DFT results

Task: estimate the LDA result for 6.25 cat.% Gd + 3.12 cat.% Si co-doped tetragonal Hf0.5Zr0.5O2 (P42/nmc) with compensating O vacancies on 1.56% of O sites (stress-free, one quasi-random Zr15Hf14Gd2SiO63 cell) (remark: not checked against measurements).
Answer: shortest edge length of the pseudo-cubic unit cell 5.039 Å, bpc (apc ≤ bpc ≤ cpc) 5.040 Å and largest of the three pseudocubic cell lengths 5.091 Å

Task: estimate the transition-state theory on ωB97M-V//PBE0-D3(BJ) result for the gas-phase reaction SbH2(iBu) → SbH + isobutane (remark: not checked against measurements; the products need a change of spin).
Answer: decadic logarithm of k∞ in s⁻¹ at a temperature of 200 °C -6.7, decadic logarithm of k∞ in s⁻¹ at a temperature of 300 °C -3.2 and decadic logarithm of k∞ in s⁻¹ at a temperature of 400 °C -0.8

Q: What does r2SCAN+rVV10 give for the reaction Ru(tmm)(CO)3 → Ru(tmm)(CO)2* + CO* (Ru(tmm)(CO)3 = tricarbonyl(trimethylenemethane)ruthenium) at a full inhibitor layer of 3-hexyne (bound by hexyne → C6H9* + H*; 2.6 per nm²), less one molecule per cell, on bare C54 TiSi2(001) surface (1.57 nm² cell) (remark: not checked against measurements; other bonds change too; the slab has a lower form)?
A: The E(adsorbed products) − E(separated reactants) is -1.50 eV.

Task: estimate the HSE06 result for threefold-coordinated Si atom bonded to two Si and one O, close to the Al2O3/Si(001) interface (0.6 Å into the Si from interface 2, the lower (001) face of Si against Al2O3, total charge +1, reaction: Si-H + H on an anion → bare Si + H2) (remark: one path at one site in one model; this method missed its lab check).
Answer: energy at the top of the reaction barrier, taking an isolated uncharged dangling bond plus free H2 plus a hole at the silicon valence-band top as zero 0.04 eV and final-state energy minus the summed energies of the lone neutral dangling bond, gas-phase H2 and a hole at the Si valence band edge -0.25 eV

Task: estimate the RPBE//rev-vdW-DF2 result for SiCl2SiCl3 adsorbed on Si-terminated tetragonal MoSi2(112) precovered with 3.2 CH per nm² (1.24 nm² cell) (remark: the same calculation in rev-vdW-DF2 missed its lab check on clean surfaces).
Answer: formation energy referenced to gas-phase HCl, SiH4 and H2 -3.83 eV and change in adsorption energy relative to the clean surface (positive = weaker binding) -0.06 eV

Task: estimate the a collision-limit estimate on PBE0-D3(BJ) with Lindemann falloff result for the gas-phase reaction Al(CH2CHCH2)Cl2 → Al(CH2CHCH2)Cl + Cl (remark: not checked against measurements).
Answer: common logarithm of an upper bound to k in s⁻¹ at 300 °C, N2 bath gas at 100 Pa -25.9

Task: estimate the r2SCAN result for an extra Ir atom in amorphous TiN (relaxed from the largest voids, mean over sites) (remark: a learned potential made the glass).
Answer: Bader charge of Ir at rest -0.66 e, QTAIM atomic volume of Ir at the equilibrium position 19.4 Å3, local magnetic moment of Ir in the relaxed position 0.0 Bohr magnetons and nearest-neighbor distance of Ir in the relaxed structure 2.02 Å

Q: What does ωB97X-D3(BJ) give for gaseous Me2NNH2 (name: 1,1-dimethylhydrazine)?
A: The Hirshfeld partial charge of each CH3 moiety is 0.05 e, the Hirshfeld partial charge on the nitrogen bearing no hydrogen is -0.14 e and the net charge on the NH2 group from Hirshfeld population analysis is 0.03 e.

Task: estimate the RPBE//rev-vdW-DF2 result for the reaction CH3NC(CH3)O* + O* → CH3C(O)NCH2* + OH* on Ir(111) (remark: not checked against measurements).
Answer: ΔE of reaction with adsorbates at infinite separation 0.40 eV

Task: estimate the r2SCAN on r2SCAN+rVV10 geometries result for an N atom (bonded to H and 2 C) of gaseous N,N'-di-tert-butylacetamidine (HtBu-amd) (isolated molecule).
Answer: ground-state QTAIM charge of N -1.27 e and Bader charge of N with the core hole (hole charge included) -1.20 e

Task: estimate the r2SCAN on r2SCAN+rVV10 geometries result for one N2 molecule in hydrogenated amorphous SiCN with 21 atomic percent hydrogen (simulated as Si46N32C26H28) (at one cell's bottleneck, in a ring of 11 Si, 5 C and 6 N atoms, centred 1.77 Å from the nearest atom of the undisturbed glass, closest contact N to H 2.08 Å) (remark: not checked against measurements; the glass is a bond-switching model; for the intact gas, which may also react with the glass; counted from a lower form of the glass; the top is approximate, as no saddle converged).
Answer: energy barrier for diffusion along the easiest path through the glass (highest point minus lowest-energy site) 0.88 eV

Q: What does PBEsol ΔSCF on r2SCAN+rVV10 geometries give for a C atom (bonded to 2 O and C) of intact adsorbed acetic acid on a-Al2O3 (7.2 F/nm²) (coverage 0.90 per nm²) (remark: not checked against measurements; one small patch, and a learned potential made the glass; the surface is metastable, as it has a lower form; less sure, as electrons probably drifted into a level that the hole pulls down)?
A: The C 1s CLS vs. the C site with 2 O and one C as bonded neighbors in gas-phase AcOH is 1.25 eV.

Q: What does r2SCAN+rVV10 give for fluorinated monoclinic ZrO2(001), with 7.5 bridging F per nm², after adsorbing 1.9 HF per nm² (1.07 nm² cell)?
A: The mean QTAIM (Bader) atomic charge in the starting surface, surface Zr subsequently bonded to 1 added F is 2.69 e, the mean Bader charge of surface Zr bonded to 1 added F, after modification is 2.79 e, the avg. length of intact Zr–F/Zr–O back bonds, before modification, surface Zr binding 1 added F is 2.087 Å and the mean bond length of the unbroken Zr–F and Zr–O backbonds after surface modification (surface Zr bound to 1 of the added F atoms) is 2.166 Å.

Task: estimate the r2SCAN+rVV10 result for the ligand transfer F* + Si(CH3)4 → CH3* + SiF(CH3)3, which hands CH3 to a top Zr atom (originally bonded to 6 F) on β-ZrF4 (100) surface (1.54 nm² cell) (remark: not checked against measurements).
Answer: reactant adsorption energy before reaction (negative means binding) -0.54 eV, net reaction energy including product desorption, relative to the separated reactants 0.72 eV, energy of the adsorbed products relative to the separated reactants, before desorption -0.27 eV and E_des(product) 0.99 eV

Q: What does optB88-vdW//rev-vdW-DF2 give for the reaction Al(CH3CH(CH2)CH3)3* → Al(CH3CH(CH2)CH3)2* + CH3CH(CH2)CH3* on Al-terminated θ-CuAl2(001) precovered with 1.6 acac per nm² (1.83 nm² cell, acac: acetylacetonate) (remark: the same calculation in rev-vdW-DF2 missed its lab check on clean surfaces' barriers; only an estimate, as no saddle converged)?
A: The forward barrier Ea,fwd, referenced to the adsorbed reactant is 0.34 eV and the Ea,app (from the gas-phase reactant) is -0.86 eV.

Q: What does r2SCAN+rVV10 give for the reaction O-H* + Si(OEt)4 → O-Si(OEt)3* + EtOH (first ligand exchange) on α-cristobalite SiO2(101) with 4.9 single Si-OH groups per nm² (1.63 nm² cell)?
A: The bond distance of the new Si-O bond in the product state is 1.62 Å.